Calculated properties

Crystal	Case	Theory	Remark	Result
gas-phase reaction Ni(MeCp)2 + NH3 → Ni(MeCp)(NH2) + MeCpH	-	PBE0-D3(BJ)	not checked against measurements	reaction entropy at 298 K and 1 bar 42 J/(mol K)
gas-phase protolysis Hf(N(CH3)2)3Cp + HCl → Hf(N(CH3)2)2CpCl + HN(CH3)2	-	ωB97X-D3(BJ)	-	reaction entropy at 298 K and 1 bar 22.6 J/(mol K); zero-point contribution to the reaction enthalpy 16.4 kJ/mol
the gas-phase abstraction Al(N(CH3)2)3 + H → Al(CH3NCH2)(N(CH3)2)2 + H2	-	ωB97X-D3(BJ)	-	reaction entropy at 298 K and 1 bar 38.5 J/(mol K); zero-point contribution to the reaction enthalpy -10.2 kJ/mol
the gas-phase protolysis Sn(CH3)3F + HF → Sn(CH3)2F2 + CH4	-	ωB97X-D3(BJ)	-	reaction entropy at 298 K and 1 bar -2.6 J/(mol K); zero-point contribution to the reaction enthalpy 4.3 kJ/mol
gas-phase abstraction Nb((CH3)3CN)(N(CH3)2)3 + CH3 → Nb(CH3C(CH2)(CH3)N)(N(CH3)2)3 + CH4	-	ωB97X-D3(BJ)	-	reaction entropy at 298 K and 1 bar 17.9 J/(mol K); zero-point contribution to the reaction enthalpy 0.4 kJ/mol
oxidative addition [Ir(Me-amd)(CO)] + HI → [IrH(Me-amd)I(CO)] in the gas phase	Me-amd: N,N'-dimethylacetamidinate	ωB97X-D3(BJ)	-	reaction entropy at 298 K and 1 bar -156.4 J/(mol K); zero-point contribution to the reaction enthalpy 11.0 kJ/mol
gas-phase metathesis SiH₂(CH₃)(N(CH₃)₂) + Al(CH₃)₃ → SiH(CH₃)₂(N(CH₃)₂) + AlH(CH₃)₂	-	ωB97X-D3(BJ)	-	reaction entropy at 298 K and 1 bar 4.5 J/(mol K); zero-point contribution to the reaction enthalpy -0.3 kJ/mol
the gas-phase ligand exchange Mo(CH2CHCH2)Cp(CO)2 + GeH4 → MoHCp(CO)2 + GeH3CH2CHCH2	-	ωB97X-D3(BJ)	-	reaction entropy at 298 K and 1 bar 66.7 J/(mol K); zero-point contribution to the reaction enthalpy -3.5 kJ/mol
gas-phase reaction MoOF₄ + CH₃OH → MoO(CH₃O)F₃ + HF	-	ωB97X-D3(BJ)	-	reaction entropy at 298 K and 1 bar -7.0 J/(mol K)
gas-phase abstraction reaction of W(CH₃)₆ with OH to give W(CH₂)(CH₃)₅ and H₂O	-	ωB97X-D3(BJ)	a species has a lower, rearranged form	reaction entropy at 298 K and 1 bar 29.9 J/(mol K); zero-point contribution to the reaction enthalpy -4.3 kJ/mol
the gas-phase protolysis InF3 + CH3CH(CH3)OH → In(CH3CH(CH3)O)F2 + HF	-	ωB97X-D3(BJ)	-	reaction entropy at 298 K and 1 bar -28.7 J/(mol K); zero-point contribution to the reaction enthalpy -6.4 kJ/mol